A surface Al atom (bonded to 3 N, and to Cl of the adsorbate; 0.1 Å above the adsorbate-free surface's top heavy atom) beside reacted SiMe3Cl (split into C3H9Si (on Al and N) and Cl (on Al)) on bare AlN(10-10) (coverage 1.08 per nm²) was studied in HSE06 ΔSCF on r²SCAN+rVV10 geometries (remark: its lab check passed, but had no case like this; its calibration, in a metal, may not carry over; other products may be lower), where its core-level Al 2p3/2 binding energy (from the vacuum level of the adsorbate-free surface, calibrated to one measured line) equals 78.49 eV.